First-principles data

Formula & Case & Functional & Remark & Result \\
\hline
ferroelectric orthorhombic hafnia & C_O–C_O complex, charge 0, at a 4-fold site of O, C1 symmetry, local vibrational mode: the 2nd highest of 2, mainly a stretch of Hf-C & PBEsol at r²SCAN's lattice & its lab check passed, but had no case like this; may lie within the host's longitudinal optical band & harmonic vibrational frequency 771 cm^-1 \\
elementary step HfH(NH)Cl* → Hf(NH)Cl* + H* at the Hf/N-terminated (100) surface of HfN & - & harmonic transition-state theory on RPBE//rev-vdW-DF2 & - & log10 of the forward rate constant in s⁻¹ at 200 °C 4.2; log10 of the forward rate constant in s⁻¹ at 300 °C 5.8; log10 of the forward rate constant in s⁻¹ at 400 °C 6.9; base-10 logarithm of the per-site reverse rate constant in s⁻¹ at 300 °C and unit coverages 8.3 \\